DFT results

r²SCAN run on GdRu2 [P63/mmc, hexagonal] finished: magnetic polarization J = 1.36 T, spin polarisation P(EF) = 7 %; vs expt.: saturation moment per atom = 2.12 μB (C14)